Calculated properties

Y2Cd2AlGa in Amm2; PET-OMat-S (machine-learned potential); volume per atom: 23 A^3/atom
Ba8AuN2 in P-1, O substitutional on N, 1 in every 6 substituted; AM05 (remark: doubtful: it includes the strain energy of another functional's geometry); substitutional energy: -3.4 eV
HfAgZn (110) in I4mm, 10.8 Å thick layer; mBEEF; electronic DOS in a window of about ±0.2 eV centered on the Fermi energy: 0.639 states/eV per atom
BaSrZn2 in R3m, neutral Ba monovacancy, 28-atom supercell, referenced to the pure elements; DFT-r2SCAN; defect formation energy: 1.6 eV
La4CoSb2 in Cmmm; vdW-DF-cx; volume per atom: 29 A^3/atom
Pt5Cu4 (100) in I4/mmm, 8.1 Å thick layer; EAM (force field); E_surf: 2.4 J/m2
Ti4Ni4Ge3Si in Pm, Au substituting for Ni (site 1 of 4), 1 in 8; DFT-PBEsol; electronic DOS in a window of about ±0.4 eV centered on the Fermi energy: 0.571 states/eV per atom
Zr4RhGa in I422, (100) surface, 16.6 Å film; OFR2 (remark: doubtful: it includes the strain energy of another functional's geometry); E_surf: 1.9 J/m2
WCo2Pt in I-4m2; EAM (force field); lowest q = 0 optical phonon frequency ν_opt (minus sign if imaginary): 128.3 cm⁻¹
InSbTe2 in P2_1/m; r2SCAN+rVV10; K0: 35 GPa
Si2CGe (010) in Cm, 6.6 Å thick layer; DFT-r2SCAN; E_surf: 1.3 J/m2
Pb5S3SeTe (100) in Imm2, 8.5 Å thick layer; DFT-PBEsol; ionization energy: 4.3 eV
TaRhAl2 (110) in P4/mmm, 16.5 Å thick layer; HSEsol; electronic DOS in a window of about ±0.2 eV centered on the Fermi energy: 0.328 states/eV per atom
CaPdBi in F-43m, (110) surface, 11.8 Å film; WC; theoretical VBM–CBM gap: 0.0 eV
Sc6Sn2N (111) in Fm-3m, 15.4 Å thick layer; HSE12 (remark: doubtful: it includes the strain energy of another functional's geometry); E_surf: 1.1 J/m2
Ta3Mo2 in I4/mmm, Pb substitutional on Mo, 1 in every 10 substituted; OFR2; electronic DOS in a window of about ±0.4 eV centered on the Fermi energy: 0.722 states/eV per atom
HfTa5Mo4 (101) in P4/mmm, 6.3 Å thick layer; HISS; electronic DOS in a window of about ±0.2 eV centered on the Fermi energy: 0.728 states/eV per atom
RuPtNi2Al4 in P4mm; SCAN+rVV10 (remark: doubtful: it includes the strain energy of another functional's geometry); heat of formation: -0.9 eV atom⁻¹
PtCuAl in P-3m1; DFT-HSE06; electronic DOS in a window of about ±0.4 eV centered on the Fermi energy: 0.279 states/eV per atom
Hf4Cu4Ge2Si2Bi3Sb in Fmm2; DFT (LDA) (remark: doubtful: it includes the strain energy of another functional's geometry); energy relative to the composition-weighted average of Hf2Cu2GeSiSb2 and Hf2Cu2GeSiBi2 in their P-4m2 forms: 1.931 meV per atom
Ag3NO3Se in R3c, I substitutional on Se, 1 in every 4 substituted; MACE-MPA-0 (machine-learned potential); substitutional energy: 2.0 eV
Ca5ZnO6 (010) in C2/m, 10.0 Å thick layer; DFT-HSE06; ionization energy: 4.2 eV
Mg3RhPt2 in P-3m1, (10-10) surface, 11.4 Å film; optB88-vdW; electronic DOS in a window of about ±0.2 eV centered on the Fermi energy: 0.400 states/eV per atom
Ba2LaO3 in Immm; DFT-HSE06; theoretical VBM–CBM gap: 0.0 eV